Calculated properties

With r²SCAN, we obtain for NbCrMn4 in F-43m an interband ε2 (0.5 eV) of 109, an interband ε2 (0.75 eV) of 57, an interband ε2 (1 eV) of 48, an interband ε2 (1.25 eV) of 48, an interband ε2 (1.5 eV) of 37 and an interband ε2 (2 eV) of 26. Calculations on Ti3Co2Pd in P4/mmm with r²SCAN yield an interband ε2 (3 eV) of 21 and an interband ε2 (5 eV) of 11.